Computed values

Crystal, Space group, System, Theory, Remark, Defect formation energy [eV]
1T-titanium disulfide, -, "Ti_{i}^× center, (0001) biaxial strain ε = +1.5%, 27-atom cell, S-rich limit", LDA, doubtful: it includes the strain energy of another functional's geometry, 0.97
ordered Al0.75Ga0.25P, "P-43m, cubic", "Al_{P}^× center, 32-atom simulation cell, with respect to the elemental phases", PBE, -, 4.05
Ga3Al2P4As, "Cm, monoclinic", "Ga_{P}^× center (site 3 of 4), 30-atom simulation cell, with respect to the elemental phases", PBEsol, -, 3.32
GaGeTe (gallium germanium telluride), -, "V_{Ga}^× center in a sheet, 24-atom simulation cell, with respect to the elemental phases", PBE, doubtful: it includes the strain energy of another functional's geometry, 1.68
In2GaAs3, "P3m1, trigonal", "H_{i}^× center, 24-atom simulation cell, with respect to the elemental phases", revPBE, doubtful: it includes the strain energy of another functional's geometry, 1.54
AlB2-type HfB2, P6/mmm, "neutral O interstitial, 24-atom cell, B-rich", SevenNet-l3i5 (machine-learned potential), -, 0.88
MgZnSn2O6, "R3, rhombohedral", "Zn_{Sn}^× center (site 2 of 2), 40-atom simulation cell, with respect to the elemental phases", PBE, doubtful: it includes the strain energy of another functional's geometry, 3.35
HfZrCrN3, P3m1, "neutral Cr vacancy, 24-atom cell, from the pure elements", PBE, -, 0.38
orthorhombic palladium monogermanide, -, "V_{Ge}^× center, Ge-rich limit, 32-atom supercell", PBEsol, -, 1.57
GeSi5N8, I-4, "neutral N vacancy (next to 1 Ge and 2 Si), 28-atom cell, from the pure elements", PBEsol, doubtful: it includes the strain energy of another functional's geometry, 4.45
CaF2-type nickel disilicide, -, "V_{Ni}^× center, Si-rich limit, 24-atom supercell", r²SCAN, -, 1.45
GeSi2, "C2/m, monoclinic", "H_{i}^× center, Si-rich limit, 36-atom supercell", LDA, doubtful: it includes the strain energy of another functional's geometry, 1.05